| Compound | Space group | Case | Method | Remark | Result |
|---|---|---|---|---|---|
| ScRhIn5 | P4/mmm | neutral H interstitial, 28-atom cell, from the pure elements | HSE06 | doubtful: it includes the strain energy of another functional's geometry | formation energy 0.57 eV |
| LiGaMn2O6 | R3 | N substituting for O (site 1 of 2), 16.7% N | PBEsol | - | net spin moment of the cell 5 μB; largest spin moment on one atom 2.393 μB |
| ordered W₀.₂Mo₀.₈Ge₂ | Fmmm | - | r2SCAN | - | formation energy -0.05 eV/atom |
| NbTaAl₂O₈ | P2 | - | PBEsol | - | bulk modulus 216 GPa |